First-principles data

According to r2SCAN+rVV10//rev-vdW-DF2, the reaction hfac* + N2H4* → Hhfac* + NH2NH* on Rh(100) (Hhfac: hexafluoroacetylacetone (enol), hfac: hexafluoroacetylacetonate) (remark: the same calculation in rev-vdW-DF2 missed its lab check; a lower minimum lies just before the saddle) has an activation barrier from the separately adsorbed reactants of 0.09 eV.

According to rev-vdW-DF2, the reaction Mo(CH2CHCH2)Cp(CO)2* + O* → MoCp(CO)2* + CH2CH(CH2)O* on Mo(321) precovered with 10.8 O per nm² (in-plane cell area 1.67 nm²) (remark: this method missed its lab check on clean surfaces' barriers; an adsorbed state may be short-lived; it may split as it lands; the barrier may be far too high, as the path may not begin at the reactant's lowest pose; the surface itself rearranges; the program warned about an electronic state; the layer rearranges into a higher form than its reference, and a lower one may exist; the path's real top is probably higher; only an estimate, as no saddle converged; further bonds break past the saddle) has an activation barrier from the separately adsorbed reactants of 4.48 eV.

According to r2SCAN+rVV10//rev-vdW-DF2, the surface reaction CHCHCCH* + O* ⟶ CHCCHC* + OH* on the Ir(100) slab (remark: the same calculation in rev-vdW-DF2 missed its lab check) has an activation barrier from the separately adsorbed reactants of 1.00 eV.

At the optB88-vdW//rev-vdW-DF2 level, the Langmuir–Hinshelwood step RuF5* + H* → RuF4* + HF* on the (0001) surface of Ru precovered with 11.8 H per nm² (in-plane cell area 1.02 nm²) (remark: the same calculation in rev-vdW-DF2 missed its lab check on clean surfaces' barriers; only an estimate, as no saddle converged) shows an activation barrier from the separately adsorbed reactants of 1.56 eV.